Cr2Ni9Pd (space group P4/mmm) / r²SCAN / cell volume per atom: 11.3 Å³ per atom
NaCaAcBr6 (space group P-31c) / r2SCAN+rVV10 / cell volume per atom: 34.5 Å³ per atom
CaMgPtSn (space group Amm2) / r²SCAN / cell volume per atom: 22.4 Å³ per atom
YMgGaS4 (space group Imma) / r²SCAN / cell volume per atom: 21.6 Å³ per atom
HfTaRu2 (space group Fm-3m) / r²SCAN / cell volume per atom: 16.2 Å³ per atom
La6Mg5Sb (space group Cmmm) / r²SCAN / cell volume per atom: 31.2 Å³ per atom
K3TlPo2 (space group Ibam) / r2SCAN+rVV10 / cell volume per atom: 41.4 Å³ per atom
Sc2WFe5B2 (space group P4/mbm) / r²SCAN / cell volume per atom: 12.2 Å³ per atom
Hf6InSb2 (space group P-62m) / r²SCAN / cell volume per atom: 22.0 Å³ per atom
Y3Pt7Ga4 (space group C2/m) / r²SCAN / cell volume per atom: 17.7 Å³ per atom
Cd2P2O7·2H2O (space group P-1) / r²SCAN / cell volume per atom: 10.6 Å³ per atom
KMoSbO5 (space group P21/c) / r²SCAN / cell volume per atom: 17.8 Å³ per atom
GdI2 (space group P63/mmc) / r2SCAN+rVV10 / cell volume per atom: 36.4 Å³ per atom
Ga4SnBi (space group F-43m) / r²SCAN / cell volume per atom: 22.0 Å³ per atom
Y5SiS5 (space group C2/m) / r²SCAN / cell volume per atom: 23.9 Å³ per atom
Ba3GaO (space group Pnma) / r2SCAN+rVV10 / cell volume per atom: 31.1 Å³ per atom